DFT results

Q: What does HSE03 give for ZrTiZn2Si4 (P4mm) (cell parameters taken from ZrTiCu2Si4)?
A: The density of states N(E) averaged over approximately E_F ± 0.2 eV is 0.287 states/eV per atom.

Q: What does HSE06 hybrid DFT give for Zr2RuPd (Fm-3m)?
A: The density of states N(E) averaged over approximately E_F ± 0.2 eV is 0.607 states/eV per atom, the ⟨v_F⟩ is 5.776 10⁵ m/s, the modulus of rigidity (Hill average) is 38.65 GPa, the E_Hill is 107.8 GPa, the elastic constant C11 is 202.4 GPa and the elastic constant C12 is 155.1 GPa.

Task: estimate the r2SCAN meta-GGA result for LaMo2Si2C (P4/mmm) (+0.8% uniaxial strain along [110]).
Answer: density of states N(E) averaged over approximately E_F ± 0.2 eV 0.441 states/eV per atom, E_strained − E_unstrained 0.827 meV/atom and axial stress under uniaxial loading (tensile positive) 2.039 GPa

Task: estimate the MS-PBEl result for CdPtSn (F-43m).
Answer: density of states N(E) averaged over approximately E_F ± 0.2 eV 0.394 states/eV per atom and ⟨v_F⟩ 10.71 10⁵ m/s

Q: What does BEEF-vdW give for TiTaAlC (P6_3mc)?
A: The density of states N(E) averaged over approximately E_F ± 0.2 eV is 0.358 states/eV per atom.

Task: estimate the DFT-LDA result for K2NaZnF6 (I4/m) (remark: doubtful: the average over energy may be far from the value at the Fermi level itself, and can even change the other way).
Answer: density of states N(E) averaged over approximately E_F ± 0.2 eV 0.858 states/eV per atom

Q: What does PBEsol+SOC give for TiTaMoRu (P4mm)?
A: The density of states N(E) averaged over approximately E_F ± 0.2 eV is 0.725 states/eV per atom and the ⟨v_F⟩ is 4.025 10⁵ m/s.

Q: What does HSE06 hybrid DFT give for AlSb (P63/mmc) (-2% biaxial strain in the (0001) plane)?
A: The density of states N(E) averaged over approximately E_F ± 0.2 eV is 0.295 states/eV per atom, the ⟨v_F⟩ is 8.143 10⁵ m/s and the mean in-plane stress σ_∥ (positive = tensile) is -2.489 GPa.

Task: estimate the optB88-vdW result for ScLa2Y (P4/mmm).
Answer: density of states N(E) averaged over approximately E_F ± 0.2 eV 1.465 states/eV per atom and ⟨v_F⟩ 2.791 10⁵ m/s

Q: What does BEEF-vdW give for Lu2NS (R3m) (cell parameters taken from Sc2NS)?
A: The density of states N(E) averaged over approximately E_F ± 0.2 eV is 0.366 states/eV per atom and the ⟨v_F⟩ is 4.437 10⁵ m/s.

Task: estimate the r²SCAN+SOC result for A15 niobium-germanium (Pm-3n) (uniaxially strained by -1.5% along [110]).
Answer: density of states N(E) averaged over approximately E_F ± 0.2 eV 1.234 states/eV per atom and axial stress under uniaxial loading (tensile positive) -1.628 GPa

Task: estimate the AM05 result for vanadium digermanide (Fddd).
Answer: density of states N(E) averaged over approximately E_F ± 0.2 eV 0.710 states/eV per atom

Q: What does DFT (PBEsol) give for Ti2HfNbC4 (P4mm)?
A: The density of states N(E) averaged over approximately E_F ± 0.2 eV is 0.248 states/eV per atom, the modulus of rigidity (Hill average) is 202.5 GPa, the E_Hill is 486.9 GPa, the elastic constant C11 is 534.1 GPa, the elastic constant C12 is 166.8 GPa and the elastic constant C13 is 113.5 GPa.

Task: estimate the DFT-LDA result for Ga3AlN2As2 (Cm).
Answer: density of states N(E) averaged over approximately E_F ± 0.2 eV 0.132 states/eV per atom

Q: What does DFT-LDA give for Ge2Te3 (R-3m)?
A: The density of states N(E) averaged over approximately E_F ± 0.2 eV is 0.561 states/eV per atom.

Q: What does DFT-LDA give for WMo2Ni (I4/mmm)?
A: The density of states N(E) averaged over approximately E_F ± 0.2 eV is 0.895 states/eV per atom and the ⟨v_F⟩ is 3.910 10⁵ m/s.

Q: What does DFT (PBEsol) give for Zr2HfIn3 (P4/mmm)?
A: The density of states N(E) averaged over approximately E_F ± 0.2 eV is 0.640 states/eV per atom, the modulus of rigidity (Hill average) is 56.24 GPa, the E_Hill is 143.3 GPa, the elastic constant C11 is 181.7 GPa, the elastic constant C12 is 54.55 GPa and the elastic constant C13 is 80.14 GPa.

Task: estimate the HSE06 hybrid DFT result for Sc2InS (R3m).
Answer: density of states N(E) averaged over approximately E_F ± 0.2 eV 0.377 states/eV per atom

Task: estimate the DFT (PBEsol) result for W5Ag (Cmmm) (under biaxial strain of -2% in the (001) plane).
Answer: density of states N(E) averaged over approximately E_F ± 0.2 eV 0.804 states/eV per atom, E_strained − E_unstrained 19.68 meV/atom and mean in-plane stress σ_∥ (positive = tensile) -10.48 GPa

Q: What does BLYP give for Cu4SnTe4 (I-42m)?
A: The density of states N(E) averaged over approximately E_F ± 0.2 eV is 0.436 states/eV per atom.

Q: What does r2SCAN meta-GGA give for CaRuAl2 (P4/mmm) (cell parameters taken from CaRuGa2)?
A: The density of states N(E) averaged over approximately E_F ± 0.2 eV is 0.342 states/eV per atom, the ⟨v_F⟩ is 4.904 10⁵ m/s, the polarization-averaged intraband plasma energy is 4.045 eV, the in-plane Drude plasma frequency is 4.240 eV, the Drude plasma energy ħω_p along the c axis is 3.621 eV and the direction-averaged ρλ is 17.33 10⁻¹⁶ Ω m².

Task: estimate the DFT-LDA result for TaPt (Pmma).
Answer: density of states N(E) averaged over approximately E_F ± 0.2 eV 0.817 states/eV per atom and ⟨v_F⟩ 3.937 10⁵ m/s

Q: What does DFT-LDA give for Si3Sn (I4/mmm)?
A: The density of states N(E) averaged over approximately E_F ± 0.2 eV is 0.511 states/eV per atom and the ⟨v_F⟩ is 13.35 10⁵ m/s.

Q: What does vdW-DF3-opt1 give for MgY2Ag (P4/mmm)?
A: The density of states N(E) averaged over approximately E_F ± 0.2 eV is 0.948 states/eV per atom, the ⟨v_F⟩ is 2.557 10⁵ m/s, the modulus of rigidity (Hill average) is 28.73 GPa, the E_Hill is 73.64 GPa, the elastic constant C11 is 84.12 GPa and the elastic constant C12 is 50.51 GPa.